- a 3-layer stack of H-MoTe2 in AbA BcB CaC stacking, sites lettered from the bottom, anions in capitals, in an applied vertical field D/ε0, positive upward, atoms held fixed: r2SCAN+rVV10 (remark: not checked against measurements) out-of-plane electronic polarizability per area over ε0 (slope of the potential step against the field) 18.88 Å
- Mo(110), with half a layer of O in threefold hollows (2×1), Cl atom (in Cl3Hf; bonded to Hf, and to Mo of the surface) of reacted HfCl4 (split into Cl3Hf (on Mo and O) and Cl (on Mo)), coverage 0.89 per nm²: r2SCAN on r2SCAN+rVV10 geometries (remark: other products may be lower) Bader charge of Cl (ground state) -0.62 e, Bader charge of Cl (with the core hole, counting its charge) -0.03 e, adsorbate's gain of Bader electrons with the core hole (which overstates the charge transfer) 0.53